First-principles data

HSE06, as a correction to r2SCAN+rVV10 run on Cd1 Mg2 Se3(010) surface in #9 finished: ionization potential from the HSE06 hybrid functional = 6.79 eV, HSE06 electron affinity = 3.90 eV
r²SCAN run on Hf4 N6 Y1 in #12 finished: density = 10.31 g/cc, energy relative to the most stable decomposition products = 127 meV atom⁻¹, E_coh per atom = 7.14 eV/atom, DOS at EF = 0.16 per eV per atom
r²SCAN run on Mn4 N3 in #139 finished: total magnetic moment per atom = 0.11 μ_B/atom
r²SCAN run on Mg1 Ni1 Si2 in #11, isolated Ga solute atom finished: Ga solution enthalpy = 0.16 eV, solution energy of Ga at the solubility limit = 0.35 eV, misfit volume of Ga = 3.1 Å³
r2SCAN+rVV10 run on As1 Bi1 Sn1 Zn1 in #9 finished: density = 6.67 g/cc, energy relative to the most stable decomposition products = 55 meV atom⁻¹, E_coh per atom = 2.76 eV/atom
r2SCAN+rVV10 run on bismuth dioxide (BiO2) in #15 finished: total magnetic moment per atom = 0.00 μ_B/atom
r²SCAN run on Fe3C-type Pt3Si(010) surface finished: work function φ = 5.15 eV
r²SCAN run on Hf4 N4 Ti1(001) surface in #87 finished: r2SCAN molecular adsorption energy of H2O = -0.79 eV